Computed values

We ran HSE06 ΔSCF on r2SCAN+rVV10 geometries on the clean surface of HfO₂ in the amorphous phase (remark: its lab check passed, but had no case like this; one small patch, and a learned potential made the glass; its calibration, in a metal, may not carry over) and found that its BE(Hf 4f7/2) relative to E_vac for interior atoms ~5 Å beneath the surface (single-line experimental calibration) is 21.77 eV.